DFT results

According to r2SCAN+rVV10, CuCdGaS3 in I-42d, no. 122 has a bulk modulus of 78 GPa.

According to r2SCAN+U, perovskite HoVO3 has a bulk modulus of 206 GPa.

According to DFT-r2SCAN, Nd2Fe15Al2 in R-3m has a bulk modulus of 117 GPa.

According to DFT-r2SCAN, Fe3Pt4Ag in P4/mmm, no. 123 has a bulk modulus of 199 GPa.

According to DFT-r2SCAN, Rb2VF6 in I4/mmm, no. 139 has a bulk modulus of 20 GPa.

According to DFT-PBEsol, Th3B2C3 in P2/m, no. 10 has a bulk modulus of 124 GPa.

At the DFT-r2SCAN level, Li2NiGe2 in I41/amd, no. 141 shows a bulk modulus of 77 GPa.

At the DFT-r2SCAN level, Cr3S4-type FeTi2S4 in C2/m, no. 12 shows a bulk modulus of 72 GPa.

According to DFT-r2SCAN, chalcopyrite NaPN2 has a bulk modulus of 143 GPa.

At the r2SCAN+U level, CoTi2O5 in Cmcm, no. 63 shows a bulk modulus of 188 GPa.

According to DFT-r2SCAN, IrSb2 in P21/c has a bulk modulus of 129 GPa.

According to DFT-r2SCAN, rorisite (CaClF) in P4/nmm, no. 129 has a bulk modulus of 56 GPa.

At the r2SCAN+rVV10 level, GaGe2Sb in I-42d, no. 122 shows a bulk modulus of 60 GPa.

At the DFT-r2SCAN level, ScFe3Co8Ga4 in R-3m, no. 166 shows a bulk modulus of 181 GPa.

According to DFT-r2SCAN, Li3LaS3 in R-3, no. 148 has a bulk modulus of 43 GPa.

According to DFT-r2SCAN, TiCo5 in Cmmm has a bulk modulus of 194 GPa.

At the DFT-r2SCAN level, orthorhombic CaNbO3 shows a bulk modulus of 179 GPa.

At the DFT-r2SCAN level, YAl3O6 in C2/c, no. 15 shows a bulk modulus of 171 GPa.

At the DFT-r2SCAN level, La2AgAuCd in Cmmm, no. 65 shows a bulk modulus of 62 GPa.

At the DFT-r2SCAN level, ZrVMo in Imma, no. 74 shows a bulk modulus of 166 GPa.

According to r2SCAN+U, Mn(NO3)2 in Pa-3 has a bulk modulus of 34 GPa.

According to DFT-r2SCAN, defect chalcopyrite CdGa2S4 has a bulk modulus of 44 GPa.

At the r2SCAN+U level, Cr5O12 in Pbcn, no. 60 shows a bulk modulus of 68 GPa.

According to DFT-r2SCAN, ZrNb2C2 in R-3m, no. 166 has a bulk modulus of 227 GPa.

At the DFT-r2SCAN level, Sm4Cd3 in I4/mmm shows a bulk modulus of 47 GPa.

According to DFT-r2SCAN, FeCoB in Fmmm, no. 69 has a bulk modulus of 263 GPa.

According to DFT-r2SCAN, sillenite Bi12ZrO20 has a bulk modulus of 59 GPa.

According to DFT-r2SCAN, Nb2MoRu in Fm-3m, no. 225 has a bulk modulus of 241 GPa.

According to r2SCAN+U, gamma-Ti3O5 has a bulk modulus of 191 GPa.

At the r2SCAN+U level, LiV4O5F7 in P1 shows a bulk modulus of 53 GPa.

According to DFT-r2SCAN, Li2Sr3Sc2O5S2 in I4/mmm, no. 139 has a bulk modulus of 81 GPa.

At the r2SCAN+rVV10 level, Ti5Te4 in I4/m shows a bulk modulus of 35 GPa.